DFT results

Formula & Space group & Case & Method & Remark & Net spin on the atom (in its Voronoi cell) [electrons] \\
\hline
monoclinic HfO2 & P21/c & Mg on Hf's site next to Ta on Hf's site, charge 0, spin 1/2, about C1 symmetry, nucleus: Ta with 7 O at 1.88 to 2.27 Å, part of the defect, 3.72 Å from the atom with the most spin & r2SCAN on HSE06 geometries & this charge is never the stable one & -0.001 \\